Computed values

Compound & System & Functional & Remark & Thermodynamic threshold energy at 0 K [eV] \\
\hline
gas-phase dissociative electron attachment e⁻ + triaz → (CH3)2CHNNNC(CH3)2 + H⁻ & parent molecule: the neutral radical of the 1,3-diisopropyltriazenido ligand & PBE0-D3(BJ)//ωB97X-D3(BJ) & not checked against measurements & 1.06 \\
Cl-atom loss on electron ionization of gaseous PtCl4 (products: PtCl3⁺ + Cl + 2 e⁻) & - & CCSD(T)//ωB97X-D3(BJ) & not checked against measurements & 11.56 \\